At the r2SCAN meta-GGA level, triclinic CaZn₂P₂O₈ (P-1) shows an avg. Bader vol. (Ca) of 12.1 Å³, an avg. Bader vol. (Zn) of 10.6 Å³, an avg. Bader vol. (P) of 2.8 Å³ and an avg. Bader vol. (O) of 15.5 Å³. At the r2SCAN+rVV10 level, triclinic C₂₈H₂₈Br₂N₂O₁₂ (P-1) shows an average electron effective mass of 22.00 m0. At the r2SCAN meta-GGA level, orthorhombic Ag-Zn-Al compound Ag₅ZnAl₂ (Pbam) shows an imaginary part of the interband dielectric function at 3 eV of 8.8 and an imaginary part of the interband dielectric function at 5 eV of 3.1. According to r2SCAN meta-GGA, TiPS (Immm) has an EFG Vzz (S) of -0.21 ×10²¹ V/m², a S-site field-gradient asymmetry parameter of 0.47, a magnitude of e²qQ/h at the S site of 0.346 MHz and a highest nuclear quadrupole resonance frequency of sulfur of 0.179 MHz.